First-principles data

rearranged amorphous Si₃N₄ with NH₂ and NH groups, one impact of a neutral 25 eV Ne atom, incident along the normal, aimed at a point 0.1 Å from the highest Si atom, on a line that passes 0.60 Å from H 0.7 Å above the top and 0.66 Å from N at the top, slab at 0 K by PBEsol molecular dynamics (remark: not checked against measurements; one trajectory, not a mean; a learned potential made the glass) → number of the slab's bonds left broken (between the atoms that remain, after relaxing) 2, number of new bonds in the slab (between the atoms that remain, after relaxing) 2
amorphous phase of In-Ga-Zn-O with 2:1:2 cation stoichiometry, O atom (bonded to 1 In and 3 Zn at 1.89 to 2.18 Å), quenched sample no. 7, free of defects by r2SCAN (remark: such values missed their lab check; a learned potential made the glass; the sign means little, as η is near 1) → quadrupole coupling C_Q of ¹⁷O -1.72 MHz, field-gradient asymmetry η 0.92
Ga_Si near the a-SiO₂/a-InGaZnO₄ interface, within a-SiO₂, 1.0 Å beyond interface 2, first shell of 4 O by HSE06 (remark: one site in one model; this method missed its lab check) → isotropic O-17 hyperfine coupling of the atom with the most spin (charge state 0) -64.4 MHz
As vacancy–F complex in the interface region of Al₂O₃ on the In-terminated (001) surface of InAs, d = 2.0 Å into InAs, measured from interface 1 (Al₂O₃ on the upper, cation-terminated (001) face of InAs) by TASK (remark: one site in one model; shallow levels aren't counted; includes a wider rearrangement of the stack; its depth differs with its charge) → stable charge with the Fermi level at the VBM of InAs 2 e, stable charge with the Fermi level at the CBM of InAs 0.00 e